compound & case & theory & remark & shortest bond from adsorbate O to surface Ti [Å] & largest change in Mo-O bond length on adsorption [Å] & largest change in Mo-Cl bond length on adsorption [Å] \\
\hline
MoO$_2$Cl$_2$ on O-capped TiN(111), one full O layer on the next layer's N sites & 1.08 intact molecules per nm² & r²SCAN+rVV10 & an idealized termination; a bond of the surface opens & 1.83 & 0.196 & 0.011 \\